Calculated properties

Bi₁₀Te₃ (space group #166), neutral Bi vacancy defect (Vac_Bi) (site 2 of 5), supercell of 52 atoms by DFT-r2SCAN -> electronic DOS in a window of about ±0.4 eV centered on the Fermi energy 0.244 states/eV per atom
Ti3InN (space group C2/m), Pb substituting for In, 1 in 6 by DFT (LDA) -> electronic DOS in a window of about ±0.4 eV centered on the Fermi energy 0.709 states/eV per atom
Sc₄RuRh₂Sn (space group #166), neutral Sc-on-Ru antisite defect (Sc_Ru), supercell of 32 atoms by r²SCAN+SOC -> electronic DOS in a window of about ±0.4 eV centered on the Fermi energy 0.586 states/eV per atom
Co₂Pt (space group #139), neutral Co vacancy defect (Vac_Co), supercell of 27 atoms by DFT (LDA) -> electronic DOS in a window of about ±0.4 eV centered on the Fermi energy 1.201 states/eV per atom, spin polarization near the Fermi level -43.54 %, cell spin magnetic moment 31.65 μ_B, highest spin magnetic moment among all atomic sites 1.789 μ_B
L12 TiRh₃ by DFT (LDA) -> electronic DOS in a window of about ±0.4 eV centered on the Fermi energy 0.902 states/eV per atom
Mo₅Si₃ (space group #15), Hf substitutional on Mo (Hf_Mo) (15-fold site), site fraction 1/20 by SOGGA -> electronic DOS in a window of about ±0.4 eV centered on the Fermi energy 0.594 states/eV per atom
CaScPt₂Al (space group #119), neutral Al vacancy defect (Vac_Al), supercell of 45 atoms by DFT-HSE06 -> electronic DOS in a window of about ±0.4 eV centered on the Fermi energy 0.431 states/eV per atom
MgSc₄PdCu₂ (space group #166) by DFT-r2SCAN -> electronic DOS in a window of about ±0.4 eV centered on the Fermi energy 0.751 states/eV per atom
D019 Fe₃Ga (space group #194), Sc substitutional on Ga (Sc_Ga), site fraction 1/6 by HSE12 -> electronic DOS in a window of about ±0.4 eV centered on the Fermi energy 0.328 states/eV per atom, spin polarization near the Fermi level -26.70 %, cell spin magnetic moment 53.5 μ_B, highest spin magnetic moment among all atomic sites 3.212 μ_B
Ti4SnSiN2 (space group P-6m2), neutral Si-on-Sn antisite, 32-atom cell by DFT-HSE06 -> electronic DOS in a window of about ±0.4 eV centered on the Fermi energy 0.434 states/eV per atom
La₁₂PdAuIn₄ (space group #189) by DFT-r2SCAN -> electronic DOS in a window of about ±0.4 eV centered on the Fermi energy 1.177 states/eV per atom
TiWPt₂Si₄ (space group #10) by EV93 -> electronic DOS in a window of about ±0.4 eV centered on the Fermi energy 0.402 states/eV per atom